Computed values

* Ti2ZnO [P63/mmc]: r2SCAN+rVV10 calculated band gap 0.00 eV
* Ta6Zn7 [R-3m]: r2SCAN meta-GGA calculated band gap 0.00 eV
* aluminum arsenate (AlAsO4) [I41md]: HSE06 hybrid DFT calculated band gap 2.90 eV
* sodium cuprate(III) (NaCuO2) [Pmmn]: r2SCAN+U calculated band gap 0.73 eV
* KNa3Ta4Si8O28 [P1]: HSE06 hybrid DFT calculated band gap 5.56 eV
* CH3BO2N2 [P21]: HSE06+D3 calculated band gap 5.85 eV
* 3C-SiC [F-43m]: r2SCANh calculated band gap 2.28 eV [experiment: band gap = 2.36 eV (3C, 298 K)]
* YTiRuO6 [C2/m]: HSE06 hybrid DFT calculated band gap 2.74 eV